The band of the Si-O stretch of OH bonded to Si (the higher in wavenumber of 2 such; one mode per cell) at the reacting site after the step O-SiH3* + H2O → O-SiH2(OH)* + H2 (earlier: SiH3(NiPr2) binds at O-H and loses NiPr2 as HNiPr2) on alpha-cristobalite SiO2 (101) surface carrying 4.9 × 10¹⁴ single silanols/cm² (1.6 nm² cell) was studied in rev-vdW-DF2 (remark: such values missed their lab check in r2SCAN+rVV10; the product may have lower forms), where its wave number (harmonic) equals 924 cm^-1.